Cu<sub>2</sub>O<sub>3</sub>Zn (F222) by r²SCAN -> calculated density 5.99 g cm⁻³, energy above the lowest-energy combination of other phases 39 meV atom⁻¹, E<sub>coh</sub> 3.98 eV per atom
ClIPd (Pc) by r2SCAN+rVV10 -> calculated density 5.54 g cm⁻³, energy above the lowest-energy combination of other phases 30 meV atom⁻¹, E<sub>coh</sub> 2.84 eV per atom
Ca<sub>2</sub>Ge<sub>2</sub>Mn (P4/mbm) by GGA-PBE -> calculated density 4.21 g cm⁻³, energy above the lowest-energy combination of other phases 152 meV atom⁻¹, E<sub>coh</sub> 3.42 eV per atom, density of states at the Fermi energy 0.50 per eV per atom
Cs<sub>2</sub>Fe<sub>2</sub>KS<sub>4</sub> (C2/m) by r²SCAN -> calculated density 3.32 g cm⁻³, energy above the lowest-energy combination of other phases 14 meV atom⁻¹, E<sub>coh</sub> 3.72 eV per atom
Fe<sub>5</sub>Ir<sub>3</sub> (Im-3m) by r²SCAN -> calculated density 13.45 g cm⁻³, energy above the lowest-energy combination of other phases 7 meV atom⁻¹, E<sub>coh</sub> 5.76 eV per atom, density of states at the Fermi energy 0.29 per eV per atom
hexagonal H<sub>3</sub>NdO<sub>3</sub>, no spin by r2SCAN+rVV10 -> calculated density 4.92 g cm⁻³ [measured: H3NdO3 (hexagonal, P63/m): density 4920 kg/m³]
FeCrO3(PO4) (P21) by r2SCAN+U -> calculated density 2.97 g cm⁻³, energy above the lowest-energy combination of other phases 18 meV atom⁻¹
H<sub>11</sub>La<sub>3</sub>Li<sub>2</sub>Rb<sub>4</sub> (I4mm) by GGA-PBE -> calculated density 3.12 g cm⁻³, energy above the lowest-energy combination of other phases 43 meV atom⁻¹, E<sub>coh</sub> 2.58 eV per atom, density of states at the Fermi energy 0.15 per eV per atom
Ge<sub>3</sub>Li<sub>3</sub>Ni<sub>2</sub>Sc<sub>3</sub> (P3m1) by GGA-PBE -> calculated density 4.94 g cm⁻³, energy above the lowest-energy combination of other phases 96 meV atom⁻¹, E<sub>coh</sub> 3.99 eV per atom
AgCu3S5 (R3m) by r2SCAN+rVV10 -> calculated density 4.74 g cm⁻³, energy above the lowest-energy combination of other phases 43 meV atom⁻¹, E<sub>coh</sub> 3.62 eV per atom, density of states at the Fermi energy 0.35 per eV per atom
NpRhSn (P-62m) by GGA-PBE -> calculated density 11.86 g cm⁻³, energy above the lowest-energy combination of other phases -65 meV atom⁻¹, E<sub>coh</sub> 5.10 eV per atom, density of states at the Fermi energy 1.50 per eV per atom
V2O5 (I213) by r²SCAN -> calculated density 1.48 g cm⁻³, energy above the lowest-energy combination of other phases 72 meV atom⁻¹, E<sub>coh</sub> 5.77 eV per atom [measured: V2O5 (Pmmn): density 3.36 g/cm³ (293 K), cohesive energy 5.56 eV per atom]
BaZn4Al4 (F-43m) by r²SCAN -> calculated density 4.70 g cm⁻³, energy above the lowest-energy combination of other phases 130 meV atom⁻¹, E<sub>coh</sub> 2.56 eV per atom, density of states at the Fermi energy 0.65 per eV per atom
P<sub>2</sub>S<sub>6</sub>Sn<sub>2</sub> (Cm) by r2SCAN+rVV10 -> calculated density 3.22 g cm⁻³, E<sub>coh</sub> 3.64 eV per atom [measured: P2S6Sn2 (monoclinic, second modification): density 3.6 g/cm³]
KScCl3 (Pnma) by r²SCAN -> calculated density 2.45 g cm⁻³, energy above the lowest-energy combination of other phases 70 meV atom⁻¹, E<sub>coh</sub> 3.94 eV per atom, density of states at the Fermi energy 0.08 per eV per atom
α-NaFeO2-type HfN<sub>2</sub>Sr by r²SCAN -> calculated density 8.56 g cm⁻³, energy above the lowest-energy combination of other phases 17 meV atom⁻¹, E<sub>coh</sub> 6.03 eV per atom
MnPtSb<sub>2</sub>Ti<sub>2</sub> (R3m) by r²SCAN -> calculated density 8.48 g cm⁻³, energy above the lowest-energy combination of other phases 8 meV atom⁻¹, E<sub>coh</sub> 4.53 eV per atom, density of states at the Fermi energy 0.31 per eV per atom
CsF<sub>5</sub>Zn<sub>2</sub> (I4<sub>1</sub>md) by GGA-PBE -> calculated density 4.07 g cm⁻³, energy above the lowest-energy combination of other phases 29 meV atom⁻¹, E<sub>coh</sub> 3.49 eV per atom
ZnSnF6 (R-3) by r2SCAN+U -> calculated density 4.66 g cm⁻³
Pd<sub>3</sub>Sb (Pmmn) by r²SCAN -> calculated density 11.29 g cm⁻³, energy above the lowest-energy combination of other phases 41 meV atom⁻¹, E<sub>coh</sub> 4.10 eV per atom, density of states at the Fermi energy 0.53 per eV per atom
Bi<sub>3</sub>LiO<sub>6</sub> (R3) by r2SCAN+D4 -> calculated density 8.68 g cm⁻³, energy above the lowest-energy combination of other phases 48 meV atom⁻¹
Co<sub>2</sub>Th (P6/mmm) by r²SCAN -> calculated density 10.37 g cm⁻³, energy above the lowest-energy combination of other phases 41 meV atom⁻¹, E<sub>coh</sub> 5.21 eV per atom, density of states at the Fermi energy 0.98 per eV per atom
Ba3Cr3N8 (Cmm2) by r²SCAN -> calculated density 4.81 g cm⁻³, energy above the lowest-energy combination of other phases 201 meV atom⁻¹, E<sub>coh</sub> 4.59 eV per atom
Lu<sub>2</sub>O<sub>2</sub>S (P-3m1) by r²SCAN -> calculated density 8.95 g cm⁻³, energy above the lowest-energy combination of other phases -96 meV atom⁻¹, E<sub>coh</sub> 6.92 eV per atom [measured: density 9.02 g/cm³ (hexagonal)]